Computed values

At the DFT (r2SCAN) level, Sn6SeTe5 (space group C2/m, no. 12) (remark: without LO-TO splitting) shows a highest Γ-point phonon frequency of 125 cm-1. According to HSEsol, PtTe5 (space group P2/m, no. 10) (remark: without LO-TO splitting) has a highest Γ-point phonon frequency of 177 cm-1. At the r2SCAN+D4 level, hexagonal InGaO3 (-0.75% strain applied along the [11-20] axis) (remark: without LO-TO splitting) shows a highest Γ-point phonon frequency of 681 cm-1. At the DFT (r2SCAN) level, MgTi2Rh (space group P4mm, no. 99) (at 6 GPa) (remark: without LO-TO splitting) shows a highest Γ-point phonon frequency of 331 cm-1. According to DFT (r2SCAN), Cu2InGaTe4 (space group I-4, no. 82) ((110) biaxial strain, ε = +0.75%) (remark: without LO-TO splitting) has a highest Γ-point phonon frequency of 193 cm-1. At the DFT (LDA) level, PbGe2Si5 (space group P3m1, no. 156) (remark: without LO-TO splitting) shows a highest Γ-point phonon frequency of 472 cm-1. According to DFT (r2SCAN), ordered In0.4Al0.6N (space group R-3m, no. 166) (at 7.5 GPa) (remark: without LO-TO splitting) has a highest Γ-point phonon frequency of 774 cm-1. At the BLYP level, YTlSnI6 (space group P312, no. 149) (remark: without LO-TO splitting) shows a highest Γ-point phonon frequency of 147 cm-1.